Computed values

crystal	case	functional	remark	final-state energy relative to the isolated neutral passivated site and gas-phase HCl [eV]
Si dangling bond backed by two O and one Si near the SiO2/Si(110) interface	1.4 Å into the amorphous SiO2 from interface 1, total charge 0, reaction: Si-H + HCl → Si-Cl + H2	r2SCAN meta-GGA	one path at one site in one model; the products have a lower arrangement; not checked against measurements	-0.03